Calculated properties

Within PBEsol, N3 Nb1 Ti1 Zr1 [P3m1, #156] (+1.8% shear strain between [11-20] and [0001]) is found to have a density of states within about 0.2 eV of the Fermi energy of 0.396 states/eV per atom, a strain energy E_s of 2.155 meV per atom and a shear stress of 3.762 GPa. WMo2 [Fmmm] (-2% uniaxial strain along [001]) was studied in LDA, where its density of states within about 0.2 eV of the Fermi energy equals 0.550 states/eV per atom and its Fermi-surface average of v_F equals 7.761 10⁵ m/s. Within PBE, Cu1 Os1 Zr2 [P4/mmm, #123] (+1.6% uniaxial strain along [110]) (remark: doubtful: the differences between the cells may be largely numerical noise or rounding) is found to have a density of states within about 0.2 eV of the Fermi energy of 0.811 states/eV per atom and a Fermi-surface average of v_F of 3.226 10⁵ m/s. ScTaN2 [P63/mmc] (+0.75% shear strain between [11-20] and [0001]) was studied in WC, where its density of states within about 0.2 eV of the Fermi energy equals 0.017 states/eV per atom. Mo1 N2 Nb1 [Imm2, #44] (+3% biaxial strain in the (001) plane, other dimensions held) was studied in PBEsol, where its density of states within about 0.2 eV of the Fermi energy equals 0.382 states/eV per atom, its strain energy E_s equals 47.66 meV per atom and its average of the two in-plane principal stresses (tension taken as positive) equals 23.37 GPa. C4 Nb1 Ti3 [R-3m, #166] (-2% biaxial strain in the (0001) plane) was studied in PBE, where its density of states within about 0.2 eV of the Fermi energy equals 0.249 states/eV per atom. Co5 Cu3 [Fmm2, #42] (-1% biaxial strain in the (010) plane) was studied in LDA, where its density of states within about 0.2 eV of the Fermi energy equals 1.028 states/eV per atom, its spin polarisation of the electronic states near the Fermi level equals -64.72 % and its largest on-site spin moment equals 1.466 μ_B. ordered Sn0.5Ge0.5 [P63/mmc, #194] was studied in PBE+SOC (remark: doubtful), where its density of states within about 0.2 eV of the Fermi energy equals 0.476 states/eV per atom. MoPtS4 [P2/m] was studied in LDA, where its density of states within about 0.2 eV of the Fermi energy equals 0.563 states/eV per atom. Pt1 Si2 Ti1 [Pmn21, #31] (on the lattice of HfPtSi2) was studied in rVV10, where its density of states within about 0.2 eV of the Fermi energy equals 0.489 states/eV per atom. Within revTPSS, monoclinic barium bismuthate [C2/m, #12] is found to have a density of states within about 0.2 eV of the Fermi energy of 0.048 states/eV per atom. Within TPSS, TiNbCo4 [F-43m] is found to have a density of states within about 0.2 eV of the Fermi energy of 1.427 states/eV per atom, a spin polarisation of the electronic states near the Fermi level of -3.77 % and a largest on-site spin moment of 0.256 μ_B. Within BLYP, Co4 Mo1 Ru2 W1 [Amm2, #38] (+3% biaxial strain in the (001) plane) is found to have a density of states within about 0.2 eV of the Fermi energy of 0.991 states/eV per atom, a strain energy E_s of 32.85 meV per atom and an average of the two in-plane principal stresses (tension taken as positive) of 12.95 GPa. A sheet of Ta1 Te4 W1 was studied in PBE, where its density of states within about 0.2 eV of the Fermi energy equals 0.296 states/eV per atom. HfZr3N4 [Pm-3m] was studied in SCAN, where its density of states within about 0.2 eV of the Fermi energy equals 0.311 states/eV per atom. Within PBE, Ba1 Ga5 [P6/mmm, #191] is found to have a density of states within about 0.2 eV of the Fermi energy of 0.497 states/eV per atom. Mn1 N2 V1 [R-3m, #166] was studied in PBE, where its density of states within about 0.2 eV of the Fermi energy equals 0.703 states/eV per atom, its Fermi-surface average of v_F equals 3.528 10⁵ m/s, its spin polarisation of the electronic states near the Fermi level equals 9.72 % and its largest on-site spin moment equals 2.636 μ_B. silver telluride [Cmce, #64] was studied in rev-vdW-DF2, where its density of states within about 0.2 eV of the Fermi energy equals 0.106 states/eV per atom. Within LDA (VWN), B2 Co1 Ni1 [P21/m, #11] (-1.5% uniaxial strain along [100], other dimensions held) is found to have a density of states within about 0.2 eV of the Fermi energy of 0.480 states/eV per atom. cobalt disilicide [I4/mmm, #139] (at 4 GPa) was studied in PBE, where its density of states within about 0.2 eV of the Fermi energy equals 0.341 states/eV per atom, its Fermi-surface average of v_F equals 5.927 10⁵ m/s and its ΔH relative to P-3m1 equals 46.94 meV per atom. Within r²SCAN, TiNb3CN3 [P4/mmm] (+2% biaxial strain in the (001) plane) (remark: doubtful: the k-mesh, or the interpolation on it, may be too coarse) is found to have a density of states within about 0.2 eV of the Fermi energy of 0.483 states/eV per atom. Ca3GeAs [Pm-3m] was studied in MS2, where its density of states within about 0.2 eV of the Fermi energy equals 0.906 states/eV per atom, its isotropic shear modulus μ (Hill approximation) equals 21.57 GPa, its Young's modulus (Voigt–Reuss–Hill average) equals 53.42 GPa, its C11 equals 75.21 GPa, its C12 equals 13.47 GPa and its C44 equals 16.91 GPa. Within revPBE+D3(BJ), In1 Pb1 Se2 [P4/mmm, #123] (on the lattice of InPbS2) is found to have a density of states within about 0.2 eV of the Fermi energy of 0.301 states/eV per atom and a Fermi-surface average of v_F of 6.249 10⁵ m/s. Al6 Cu2 Ru1 [I4/mmm, #139] was studied in WC, where its density of states within about 0.2 eV of the Fermi energy equals 0.397 states/eV per atom. Pt1 Ru1 Si2 Ti1 [I-4m2, #119] (on the lattice of ZrRuPtSi2) was studied in PBE, where its density of states within about 0.2 eV of the Fermi energy equals 0.570 states/eV per atom, its free-carrier plasma energy averaged over all directions equals 4.133 eV, its in-plane Drude plasma frequency equals 3.627 eV, its Drude plasma energy ħω_p along the c axis equals 4.993 eV, its orientationally averaged ρλ figure of merit equals 12.86 10⁻¹⁶ Ω m² and its basal-plane ρλ equals 15.89 10⁻¹⁶ Ω m². O6 Pb1 Ru2 Sr1 [P4mm, #99] (on the lattice of PbSrSn2O6) was studied in PBE, where its density of states within about 0.2 eV of the Fermi energy equals 0.419 states/eV per atom and its spin polarisation of the electronic states near the Fermi level equals -41.88 %. Within LDA (VWN), ordered TiS1.5Se0.5 [P3m1, #156] is found to have a density of states within about 0.2 eV of the Fermi energy of 0.264 states/eV per atom. Co1 Ir1 Rh1 Ta1 [Pmmm, #47] was studied in r²SCAN, where its density of states within about 0.2 eV of the Fermi energy equals 0.524 states/eV per atom and its Fermi-surface average of v_F equals 4.373 10⁵ m/s. α-Zr [P63/mmc] (+3% biaxial strain in the (10-10) plane, other dimensions held) was studied in PBEsol, where its density of states within about 0.2 eV of the Fermi energy equals 1.099 states/eV per atom, its Fermi-surface average of v_F equals 3.167 10⁵ m/s, its strain energy E_s equals 27.72 meV per atom and its average of the two in-plane principal stresses (tension taken as positive) equals 6.269 GPa. TaMoS2Se2 [P3m1] (-3% biaxial strain in the (0001) plane) was studied in LDA, where its density of states within about 0.2 eV of the Fermi energy equals 0.450 states/eV per atom. Within PBE, ordered PdSi0.25Ge0.75 [Pm, #6] is found to have a density of states within about 0.2 eV of the Fermi energy of 0.246 states/eV per atom. La2 Pb1 Si2 Zn1 [Imm2, #44] was studied in optB88-vdW, where its density of states within about 0.2 eV of the Fermi energy equals 0.385 states/eV per atom.